PbB2O3F2 in P31m, #157 | r2SCAN + spin-orbit coupling | SOC-induced valence-band spin splitting 0.00 meV | spin-orbit-induced spin splitting in the conduction band 10 meV | CB spin-splitting coefficient α 0.16 eV Å
TiNi2Si2 in I4/mmm | r²SCAN | calculated band gap 0.00 eV
LiPd4P2 in Cmmm, #65 | r²SCAN | volume per atom 15.2 Å³/atom
TiO(SeO4) in Pnma, #62 | r²SCAN | calculated band gap 2.73 eV
ScIr2SiB in I4mm, #107 | r²SCAN | average Bader volume per Sc atom 10.3 Å3 | average Bader volume per Ir atom 19.6 Å3 | average Bader volume per Si atom 10.5 Å3 | average Bader volume per B atom 9.0 Å3
Ba3In2MoO9 in P-3m1, #164 | r²SCAN | average Bader volume per Ba atom 22.3 Å3 | average Bader volume per In atom 11.1 Å3 | average Bader volume per Mo atom 8.4 Å3 | average Bader volume per O atom 13.2 Å3
Pb2ZnO2Cl2 in C2/m, #12 | r2SCAN+rVV10 | E_hull 6 meV atom⁻¹ | cohesive energy (E_coh) 3.81 eV/atom | density ρ 7.00 g/cm^3 | ΔEf with SOC -1.418 eV/atom
YPu2F8 in C2/m, #12 | r²SCAN | calculated band gap 0.00 eV
Sr2Cu4AgAs3 in P-4m2, #115 | r²SCAN | imaginary dielectric function ε2 (interband only) at 0.5 eV 14 | imaginary dielectric function ε2 (interband only) at 0.75 eV 15 | imaginary dielectric function ε2 (interband only) at 1 eV 11 | imaginary dielectric function ε2 (interband only) at 1.25 eV 15 | imaginary dielectric function ε2 (interband only) at 1.5 eV 15 | imaginary dielectric function ε2 (interband only) at 2 eV 18
Na3Li2SbO5 in C2/m, #12 | r2SCAN shifted to the HSE06 gap | direct absorption onset at α = 1 μm⁻¹ 4.51 eV | calculated blueshift of the absorption onset from the bandgap 0.49 eV | direct absorption onset at α = 10 μm⁻¹ 4.99 eV | α at 589 nm (direct transitions only) 0.00 per μm | ideal solar cell efficiency for a 0.5 μm thick absorber with direct absorption only 0.0 %
Ba2CaPd4Sb3 in P-4m2, #115, Mössbauer hyperfine parameters of 121Sb | r2SCAN+rVV10 | average Mössbauer isomer shift (IS) referenced to InSb 1.40 mm/s
Ag2P2O7 in C2/m | r²SCAN | average spin moment per Ag atom including induced moments 0.70 μ_B